First-principles data

a single Sn adatom on Si(111), with one Cl on each top Si atom
functional: r2SCAN+rVV10
remark: may depend on the cell and k-mesh
distance to the nearest Cl atom (at the easiest hop's saddle): 2.65 Å
height above the clean surface's outermost atom (at the easiest hop's saddle): 1.28 Å
magnitude of its Hirshfeld spin moment (at the easiest hop's saddle): 0.73 μB